First-principles data

Crystal & Symmetry & Theory & Result \\
\hline
Sr4As2O & I4/mmm & r2SCAN+rVV10 & crystallographic density D$_x$ 4.52 g/cm3; energy relative to competing phases -44 meV/atom; E$_{coh}$ per atom 4.27 eV/atom \\
WAl4Si2 & Cmcm & DFT (PBEsol) & crystallographic density D$_x$ 5.17 g/cm3; energy relative to competing phases 193 meV/atom; total DOS at the Fermi energy 0.33 per eV per atom \\
Lu$_3$Ta$_{12}$NbO$_{36}$ & Pm, No. 6 & r2SCAN meta-GGA & crystallographic density D$_x$ 8.84 g/cm3; energy relative to competing phases 33 meV/atom; E$_{coh}$ per atom 7.36 eV/atom \\
CaLaSbO & P4/nmm, No. 129 & r2SCAN+rVV10 & crystallographic density D$_x$ 5.39 g/cm3; energy relative to competing phases 17 meV/atom; E$_{coh}$ per atom 5.40 eV/atom; total DOS at the Fermi energy 0.01 per eV per atom \\